{"compound": "Zr8V", "space_group": "I4/mmm, tetragonal", "system": "+3% biaxial strain in the (001) plane", "method": "r2SCAN", "lattice strain perpendicular to the (001) planes [%]": -3.023}
{"compound": "Ca2CoZnO6", "space_group": "C2/m, monoclinic", "method": "r2SCAN", "N(E) within ~0.2 eV of EF [states/eV per atom]": 0.458, "spin polarisation in the vicinity of the Fermi level [%]": -96.64, "maximum atom-resolved spin moment [μ_B]": 1.699}
{"compound": "Hf2PdC", "space_group": "Cmcm, orthorhombic", "method": "HSE06", "volume [Å3/atom]": 15.5}
{"compound": "Na3VTe4", "space_group": "R3m, rhombohedral", "system": "at 1.5 GPa", "method": "LDA", "volume [Å3/atom]": 26.5}
{"compound": "Fe4MnCoPt4Ni2", "space_group": "P4mm, tetragonal", "method": "PBEsol", "magnetic moment [μB/atom]": 1.60}
{"compound": "Al4BSb5", "space_group": "I-4m2, tetragonal", "method": "HSE06", "computed minimum vertical band gap [eV]": 0.800, "orientationally averaged effective hole mass (harmonic average) [m0]": 0.196}
{"compound": "Nb6Zn7", "space_group": "R-3m", "method": "HSE06", "volume [Å3/atom]": 15.6}
{"compound": "Ta3Hf4", "space_group": "I4/mmm, tetragonal", "method": "PBEsol", "lowest zone-center optical phonon frequency (negative if imaginary) [1/cm]": 48.26}